Computed values

G0W0@ωB97X-D3(BJ)//ωB97X-D3(BJ) predicts that gaseous GeH2(vinyl) (name: dihydrido(vinyl)germanium) (remark: not checked against measurements) has a BE of occupied level 7 (levels counted from the highest, degeneracies grouped) of 14.3 eV, a BE of occupied level 8 (levels counted from the highest, degeneracies grouped) of 15.7 eV, a BE of occupied level 9 (levels counted from the highest, degeneracies grouped) of 17.3 eV, a BE of occupied level 10 (levels counted from the highest, degeneracies grouped) of 17.8 eV, a BE of occupied level 11 (levels counted from the highest, degeneracies grouped) of 19.4 eV and a BE of occupied level 12 (levels counted from the highest, degeneracies grouped) of 19.6 eV.
HSE06 predicts that the O interstitial near the SiO2/4H-SiC(1-100) interface (1.8 Å from interface 2 inside 4H-SiC, 1 C + 1 Si bonds in charge state +2, 3 Si bonds in charge state -2) (remark: one site in one model; the defect moves or rebonds away from this site) has a spin-only total magnetic moment of the supercell, charge state 0 of 0.00 μ_B, a shortest bond length of the O atom, to Si, charge state 0 of 1.600 Å and an intrinsic atomic orbital charge, O atom, q = 0 of -0.89 e.
r2SCAN molecular dynamics gives one impact of a neutral 25 eV Kr atom on Si0.5Ge0.5(100)-(2×1), with one Cl on each dimer atom (incident along the normal, aimed at a point 0.1 Å from the highest Si atom, on a line that passes 0.64 Å from Cl 1.9 Å above the top and 0.10 Å from Si at the top, slab at 0 K, depths below the host's highest atom, negative above it) (remark: one trajectory, not a mean) a kinetic energy of the target slab 57.8 fs into the simulation of 16.06 eV, a kinetic energy of the target slab 76.2 fs into the simulation of 13.50 eV, a kinetic energy of the target slab 132.5 fs into the simulation of 6.25 eV, a kinetic energy of the target slab 216.5 fs into the simulation of 5.40 eV, a kinetic energy of the target slab 258.5 fs into the simulation of 5.65 eV and a kinetic energy of the target slab 336.5 fs into the simulation of 5.39 eV.
r2SCAN molecular dynamics predicts that the recoil ejection of TiCl from the surface of initially clean TiN(100) with 11.2 Cl atoms added per nm² (outward normal kick, whole TiCl moiety, anchored by 1 Ti-N and 4 Ti-Cl bonds, Ti 2.28 Å below the highest atom, 0.71 nm² cell, 0 K) (remark: not checked against measurements; the threshold for a recoil of one of its atoms alone could be quite different) has an energy threshold for recoil-induced ejection (E_thr) of 8.90 eV and a threshold recoil energy as a multiple of the removal energy without relaxation of 1.07.
HSE06 gives the (N_{i}–Sc_{Ga}) defect complex in wurtzite GaN in #186 (net magnetization 1 μB (q = 0), 0 μB (q = -1)) a mass-weighted atomic displacement between the relaxed 0 and -1 charge states of 3.26 amu^½ Å and a maximum ionic displacement between the 0 and -1 charge states of 0.49 Å.
HSE06 gives GeO2/Ge(110) interface with a nearby oxygen vacancy (interface 1, depth 0.3 Å into a-GeO2, 2 germanium neighbors) (remark: one site in one model; one charge is only metastable; the carrier is trapped on other atoms nearby; a charge may be bound only by the small cell; this method missed its lab check) a defect level (-1/-2) above E_V of germanium of -0.41 eV, an E_C − E_t (-1/-2, Ge) of 1.07 eV, a thermodynamic transition level ε(-1/-2) relative to the valence band maximum of amorphous GeO2 of 2.79 eV and a separation between the amorphous GeO2 conduction-band edge and the -1/-2 trap level, E_C − E_t of 2.39 eV.
LAK with a full core hole on r2SCAN geometries gives an O atom (neighbours Ga at 1.86 Å (which has 4 O), In at 2.16 Å (5 O), In at 2.46 Å (6 O); 2.06 Å from the defect) at an O vacancy (charge +2; the missing O was bonded to 2 In and 1 Ga; nearest metals Ga at 2.1 Å, In at 2.4 Å, In at 2.4 Å, In at 3.5 Å and Ga at 3.7 Å) in amorphous indium gallium zinc oxide with an atomic ratio of In:Ga:Zn = 3:2:1 (remark: such values missed their lab check; a learned potential made the glass) an oxygen K-edge absorption threshold shift ΔE relative to the same atom in the absence of the defect of -0.77 eV and a shift in the center of gravity of the O K-edge absorption relative to the same atom without the defect of -0.23 eV.
r2SCAN on r2SCAN+rVV10 geometries gives the reaction Si-O + HCl → Si-Cl + H-O of one molecule with one Si-O bond in amorphous Si4O5N2 (lowest found in a search over such bonds) (remark: barely checked against measurements; a learned potential made the glass; probably about 0.2 eV too low, to judge by coupled cluster on molecules) a transition-state energy relative to the gas-phase molecule and pristine glass of 0.34 eV.
harmonic transition-state theory on r2SCAN+rVV10//rev-vdW-DF2 predicts that the reaction SiH3Cl* → SiH2Cl* + H* on Si-terminated tetragonal WSi2(112) precovered with 6.4 Br per nm² (1.24 nm² cell) (remark: the same calculation in rev-vdW-DF2 missed its lab check on clean surfaces' barriers; the layer has a lower arrangement that the search missed; the surface itself rearranges; the layer rearranges into a higher form than its reference, and a lower one may exist) has a base-10 logarithm of the reaction probability per incident gas molecule at 300 °C, if not blocked by the layer of -10.9.
r2SCAN+rVV10 gives a free-standing (001) slab of tetragonal (P42/nmc) HfO2 with 8 cation layers (2 O removed from each face of the 25 Å² slab cell with 2 F added for each one, indexed using cell edges of 3.6, 3.6 and 5.2 Å) (remark: not checked against measurements; it may have no barrier to the lower form; only metastable) a mean d(F–cation) of interior F with 3 cation neighbours of 2.23 Å and an average Bader charge of μ3-F in the interior of the film of -0.80 e.
HSE06 gives amorphous indium gallium zinc oxide (In:Ga:Zn = 3:1:1 in atomic ratio) with interstitial hydrogen (simulation cell of 168 atoms, sample ID 2) (remark: a learned potential made the glass; the activation energy is too high, to judge by measurements) a percolation barrier for migration, referenced to the deepest site, charge +1 of 1.30 eV.
rev-vdW-DF2 predicts that the reaction RuCl2(CO)3* → RuCl2(CO)2* + CO* on Ru/Si-terminated CsCl-type RuSi(110) precovered with 4.1 I per nm² (0.97 nm² surface supercell) (remark: this method missed its lab check on clean surfaces' barriers; it binds differently on the clean surface) has a change in transition-state energy from the clean surface, with both energies relative to the gas of 2.36 eV.